Crystal; Symmetry; System; Theory; Remark; Result
Nb2V2C3; C2/m; Cr_V, 10% Cr; r²SCAN+rVV10; -; mean density of states in a window of roughly ±0.4 eV centred on E_F 0.481 states/eV per atom
AgAuSn; F-43m; neutral V_Ag, 24-atom cell, from the pure elements; PBEsol; -; E_form 0.53 eV
Ir2RhPt; P4/mmm; neutral Pt_Ir, 32-atom cell; BEEF-vdW; -; mean density of states in a window of roughly ±0.4 eV centred on E_F 1.351 states/eV per atom
Mg3La3IrPd2(10-10) surface; P-62m; 13.0 Å film; r2SCAN; doubtful: it includes the strain energy of another functional's geometry; surface energy σ 0.97 J/m2
Sr3Ta2O7; I4/mmm; substitutional vanadium impurity at the Ta site, 1 in 4; PBEsol; -; "mean density of states in a window of roughly ±0.4 eV centred on E_F 0.206 states/eV per atom; spin polarisation near the Fermi level 3.16 %; total magnetization of the cell 2.332 Bohr magnetons; maximum local spin moment 1.602 Bohr magnetons"
Ti2ZnAl; P4/mmm; neutral Ti_Zn, 32-atom cell, from the pure elements; r2SCAN; -; E_form 0.98 eV
Ca2SiO4; C2/c; (010) surface, 11.0 Å film; r2SCAN; -; surface energy σ 0.72 J/m2
Mn8N; -; slab model of the (111) surface, about 8 Å thick, with Ni for the outermost Mn; r2SCAN; doubtful; E_vac − E_F 5.11 eV
WGe2; Pnma; -; TM; doubtful: it includes the strain energy of another functional's geometry; ΔE_f -0.12 eV per atom
Ba3Sr(0 0 1) surface; Cmcm; 6.8 Å film; HSE12s; -; mean density of states in a window of roughly ±0.2 eV centred on E_F 1.189 states/eV per atom
Pt2AuZn7; P3m1; Al_Pt (8-fold site), 1 in 6; HISS; doubtful; mean density of states in a window of roughly ±0.4 eV centred on E_F 0.236 states/eV per atom
Sn2PbGeSeTe3; Pm; -; TASK; -; average electron effective mass 0.15 m_e
PtAg5; P4/mmm; -; BLYP; -; mean density of states in a window of roughly ±0.4 eV centred on E_F 0.374 states/eV per atom
PtPd4Cu3; Pmma; neutral Cu_Pt, 32-atom cell, from the pure elements; PBEsol; -; E_form -0.03 eV
Rh2CoAl3; P4/mmm; neutral V_Al (14-fold site), 24-atom cell, from the pure elements; PBEsol; -; E_form 3.14 eV
Zr4CN3; P4/mmm; (110) surface, 6.9 Å film; PBEsol; doubtful; mean density of states in a window of roughly ±0.2 eV centred on E_F 0.224 states/eV per atom
Ba2Au2SnAs(11-20) surface; P-6m2; 6.9 Å film; MACE-MPA-0 (machine-learned potential); -; surface energy σ 0.57 J/m2
Nb3VMo2Si2; Pmm2; -; PET-OMat-S (machine-learned potential); -; volume per atom 15.5 Å^3/atom
Ba3MgTaNbO9; P3m1; neutral V_Ba (site 3 of 3), 30-atom cell, from the pure elements; r2SCAN; -; E_form 9.80 eV
SrH2S2; P-3m1; -; r²SCAN+D4; -; average electron effective mass 0.64 m_e
MnPt4CoNi3; Imm2; -; SevenNet-0 (machine-learned potential); -; volume per atom 13.3 Å^3/atom
LaPdAgSn2(1 0 0) surface; P4/nmm; 6.8 Å film; HISS; -; mean density of states in a window of roughly ±0.2 eV centred on E_F 0.562 states/eV per atom
TlZnCl3; C2/m; -; HSE06; -; volume per atom 30.3 Å^3/atom
Ba2IrO6; Fm-3m; neutral Ba_i, 72-atom cell; PBEsol; -; mean density of states in a window of roughly ±0.4 eV centred on E_F 0.611 states/eV per atom
Ta3Pt; Pm-3n; -; PBEsol; doubtful: the average over energy may be far from the value at the Fermi level itself, and can even change the other way; mean density of states in a window of roughly ±0.4 eV centred on E_F 0.979 states/eV per atom
Mg2TiAu3; P4/mmm; -; r2SCAN; -; "length of lattice vector a 3.159 Å; c lattice constant 10.43 Å; density 10.97 g/cm3; average nearest-neighbor distance 2.827 Å; minimum nearest-neighbour distance 2.824 Å"
FeCr2S4; C2/m; (001) surface, 15.3 Å film; BEEF-vdW; doubtful: it includes the strain energy of another functional's geometry; surface energy σ 1.56 J/m2
ZrTiSe4; P2/m; Hf_Zr, 1 in 4; HSEsol; -; mean density of states in a window of roughly ±0.4 eV centred on E_F 0.061 states/eV per atom
NiAlNO; P4/nmm; -; LDA; -; mean density of states in a window of roughly ±0.2 eV centred on E_F 0.442 states/eV per atom
Ra2TlTaO6(1 1 0) surface; Fm-3m; 6.0 Å film; r2SCAN; -; valence band maximum below the vacuum level 5.58 eV
SnGe5; P2_1/m; Si_Sn, 1 in 8; HSE06; -; mean density of states in a window of roughly ±0.4 eV centred on E_F 0.026 states/eV per atom
CdHgS2(11-20) surface; R3m; 6.2 Å film; SCAN; -; valence band maximum below the vacuum level 5.95 eV